[HSE06] La2O3 (space group R-3c, No. 167): enthalpy of formation = -3.5 eV atom⁻¹; vs lab value: La2O3 (A-type hexagonal, P-3m1): formation enthalpy = -1793.7 kJ/mol
[r2SCANh] Zn2GaPN4 (space group I-4, No. 82): enthalpy of formation = -0.6 eV atom⁻¹
[PBEsol] Ni2Ir2Pt (space group I4/mmm): enthalpy of formation = 0.0 eV atom⁻¹
[r2SCAN] SrCa3O4 (space group Pm-3m): enthalpy of formation = -3.1 eV atom⁻¹
[rev-vdW-DF2] Ba2SnSbN (space group R3m): enthalpy of formation = -0.6 eV atom⁻¹
[HSE06] Ti3O3N2 (space group Cmcm, No. 63): enthalpy of formation = -2.5 eV atom⁻¹
[r2SCAN+U] Hf2Zr5Ti2O9 (space group P31m, No. 157): enthalpy of formation = -2.9 eV atom⁻¹
[PBEsol] Li2MgGa (space group F-43m, No. 216): enthalpy of formation = -0.2 eV atom⁻¹
[r2SCAN+U] CsFeO2 (space group I-42d): enthalpy of formation = -1.8 eV atom⁻¹
[r2SCAN+U] La3TiO6 (space group Cmc2_1, No. 36): enthalpy of formation = -3.6 eV atom⁻¹
[r2SCAN] Cs4Re2O9 (space group P2_1, No. 4): enthalpy of formation = -2.0 eV atom⁻¹
[r2SCAN] HgGaAlGeAs4 (space group P-42_1m, No. 113): enthalpy of formation = -0.3 eV atom⁻¹
[r2SCANh] CdGa36P36S (space group R3, No. 146), no spin: enthalpy of formation = -0.5 eV atom⁻¹
[r2SCAN] BeAlSiO3N (space group Pm, No. 6): enthalpy of formation = -2.6 eV atom⁻¹
[r2SCAN+rVV10] La3YSb4Te4 (space group Cm, No. 8): enthalpy of formation = -1.4 eV atom⁻¹
[r2SCAN+rVV10] Tl2SnTe3 (space group Immm): enthalpy of formation = -0.3 eV atom⁻¹